DFT results

When CaAuZn2Ge (I4mm) is calculated with r2SCAN meta-GGA (remark: metallic, and in good metals electrons carry most of the heat), the electronic thermal conductivity from the Wiedemann–Franz law at 300 K is 57 W/mK, the B/G ratio is 2.49, the longitudinal sound velocity v_L is 3.99 km s⁻¹, the transverse acoustic velocity is 2.04 km s⁻¹, the average sound speed v_avg is 2.29 km s⁻¹, the Debye temperature (Θ_D) is 254 K and the minimum phonon thermal conductivity is 0.62 W/mK.
When PdAg2 (C2/m) is calculated with r2SCAN meta-GGA (remark: metallic, and in good metals electrons carry most of the heat), the electronic thermal conductivity from the Wiedemann–Franz law at 300 K is 360 W/mK, the B/G ratio is 3.21, the longitudinal sound velocity v_L is 4.07 km s⁻¹, the transverse acoustic velocity is 1.91 km s⁻¹, the average sound speed v_avg is 2.15 km s⁻¹, the Debye temperature (Θ_D) is 252 K and the minimum phonon thermal conductivity is 0.68 W/mK.
We ran r2SCAN meta-GGA on L12 CuAu3 (remark: metallic, and in good metals electrons carry most of the heat) and found that its electronic thermal conductivity from the Wiedemann–Franz law at 300 K is 150 W/mK, its B/G ratio is 5.52, its longitudinal sound velocity v_L is 3.37 km s⁻¹, its transverse acoustic velocity is 1.29 km s⁻¹, its average sound speed v_avg is 1.46 km s⁻¹, its Debye temperature (Θ_D) is 172 K and its minimum phonon thermal conductivity is 0.52 W/mK.
When V3Mo3Si2 (R32) is calculated with r2SCAN meta-GGA (remark: metallic, and in good metals electrons carry most of the heat), the electronic thermal conductivity from the Wiedemann–Franz law at 300 K is 18 W/mK, the B/G ratio is 1.72, the longitudinal sound velocity v_L is 7.49 km s⁻¹, the transverse acoustic velocity is 4.29 km s⁻¹, the average sound speed v_avg is 4.77 km s⁻¹, the Debye temperature (Θ_D) is 594 K and the minimum phonon thermal conductivity is 1.6 W/mK.
When Ca3Ag2Al7 (R-3m) is calculated with r2SCAN meta-GGA (remark: metallic, and in good metals electrons carry most of the heat), the electronic thermal conductivity from the Wiedemann–Franz law at 300 K is 43 W/mK, the B/G ratio is 1.49, the longitudinal sound velocity v_L is 6.05 km s⁻¹, the transverse acoustic velocity is 3.60 km s⁻¹, the average sound speed v_avg is 3.99 km s⁻¹, the Debye temperature (Θ_D) is 436 K and the minimum phonon thermal conductivity is 0.99 W/mK.
We ran r2SCAN meta-GGA on Zr2Ti2GeSi (P4mm) (remark: metallic, and in good metals electrons carry most of the heat) and found that its κ_e at 300 K (Wiedemann–Franz, PBEsol) is 18 W/mK, its B/G ratio is 1.73, its longitudinal sound velocity v_L is 6.33 km s⁻¹, its transverse acoustic velocity is 3.62 km s⁻¹, its average sound speed v_avg is 4.02 km s⁻¹, its Debye temperature (Θ_D) is 457 K and its minimum phonon thermal conductivity is 1.1 W/mK.
When BaCaPtAl (R3m) is calculated with r²SCAN+rVV10 (remark: metallic, and in good metals electrons carry most of the heat), the charge-carrier thermal conductivity LσT at 300 K calculated with r²SCAN is 9.6 W/mK, the B/G ratio is 4.85, the longitudinal sound velocity v_L is 2.53 km s⁻¹, the transverse acoustic velocity is 1.02 km s⁻¹, the average sound speed v_avg is 1.15 km s⁻¹, the Debye temperature (Θ_D) is 107 K and the minimum phonon thermal conductivity is 0.25 W/mK.
When LaAl2Si2 (P-3m1) is calculated with r2SCAN meta-GGA (remark: metallic, and in good metals electrons carry most of the heat), the electronic thermal conductivity from the Wiedemann–Franz law at 300 K is 36 W/mK, the B/G ratio is 1.79, the longitudinal sound velocity v_L is 5.96 km s⁻¹, the transverse acoustic velocity is 3.37 km s⁻¹, the average sound speed v_avg is 3.75 km s⁻¹, the Debye temperature (Θ_D) is 400 K and the minimum phonon thermal conductivity is 0.91 W/mK.
We ran r2SCAN meta-GGA on Er2CdGe2 (P4/mbm) (remark: metallic, and in good metals electrons carry most of the heat) and found that its electronic thermal conductivity from the Wiedemann–Franz law at 300 K is 20 W/mK, its B/G ratio is 1.56, its longitudinal sound velocity v_L is 4.15 km s⁻¹, its transverse acoustic velocity is 2.44 km s⁻¹, its average sound speed v_avg is 2.71 km s⁻¹, its Debye temperature (Θ_D) is 289 K and its minimum phonon thermal conductivity is 0.65 W/mK.
We ran r2SCAN meta-GGA on Ti2MoAu (P4/mmm) (remark: metallic, and in good metals electrons carry most of the heat) and found that its electronic thermal conductivity from the Wiedemann–Franz law at 300 K is 25 W/mK, its B/G ratio is 3.67, its longitudinal sound velocity v_L is 4.82 km s⁻¹, its transverse acoustic velocity is 2.16 km s⁻¹, its average sound speed v_avg is 2.43 km s⁻¹, its Debye temperature (Θ_D) is 286 K and its minimum phonon thermal conductivity is 0.79 W/mK.
When Nb3AlC2 (P63/mmc) is calculated with r2SCAN meta-GGA (remark: metallic, and in good metals electrons carry most of the heat), the electronic thermal conductivity from the Wiedemann–Franz law at 300 K is 13 W/mK, the B/G ratio is 1.44, the longitudinal sound velocity v_L is 7.78 km s⁻¹, the transverse acoustic velocity is 4.68 km s⁻¹, the average sound speed v_avg is 5.17 km s⁻¹, the Debye temperature (Θ_D) is 648 K and the minimum phonon thermal conductivity is 1.7 W/mK.
When Cu2InSeS2 (Cc) is calculated with r2SCAN meta-GGA (remark: metallic, and in good metals electrons carry most of the heat), the electronic thermal conductivity from the Wiedemann–Franz law at 300 K is 20 W/mK, the B/G ratio is 3.19, the longitudinal sound velocity v_L is 4.53 km s⁻¹, the transverse acoustic velocity is 2.13 km s⁻¹, the average sound speed v_avg is 2.40 km s⁻¹, the Debye temperature (Θ_D) is 259 K and the minimum phonon thermal conductivity is 0.65 W/mK.
We ran r2SCAN meta-GGA on HfAu4 (I4/m) (remark: metallic, and in good metals electrons carry most of the heat) and found that its electronic thermal conductivity from the Wiedemann–Franz law at 300 K is 43 W/mK, its B/G ratio is 4.27, its longitudinal sound velocity v_L is 3.44 km s⁻¹, its transverse acoustic velocity is 1.45 km s⁻¹, its average sound speed v_avg is 1.64 km s⁻¹, its Debye temperature (Θ_D) is 187 K and its minimum phonon thermal conductivity is 0.52 W/mK.
We ran r2SCAN meta-GGA on C1b MnPtSb (remark: metallic, and in good metals electrons carry most of the heat) and found that its κ_e at 300 K (Wiedemann–Franz, PBEsol) is 49 W/mK, its B/G ratio is 3.35, its longitudinal sound velocity v_L is 4.01 km s⁻¹, its transverse acoustic velocity is 1.85 km s⁻¹, its average sound speed v_avg is 2.09 km s⁻¹, its Debye temperature (Θ_D) is 229 K and its minimum phonon thermal conductivity is 0.58 W/mK.
When beta-niobium monohydride is calculated with r2SCAN meta-GGA (remark: metallic, and in good metals electrons carry most of the heat), the electronic thermal conductivity from the Wiedemann–Franz law at 300 K is 79 W/mK, the B/G ratio is 2.77, the longitudinal sound velocity v_L is 6.10 km s⁻¹, the transverse acoustic velocity is 3.01 km s⁻¹, the average sound speed v_avg is 3.38 km s⁻¹, the Debye temperature (Θ_D) is 461 K and the minimum phonon thermal conductivity is 1.4 W/mK.
We ran r2SCAN meta-GGA on HoPtGe (Pnma) (remark: metallic, and in good metals electrons carry most of the heat) and found that its electronic thermal conductivity from the Wiedemann–Franz law at 300 K is 21 W/mK, its B/G ratio is 2.25, its longitudinal sound velocity v_L is 4.15 km s⁻¹, its transverse acoustic velocity is 2.19 km s⁻¹, its average sound speed v_avg is 2.45 km s⁻¹, its Debye temperature (Θ_D) is 274 K and its minimum phonon thermal conductivity is 0.67 W/mK.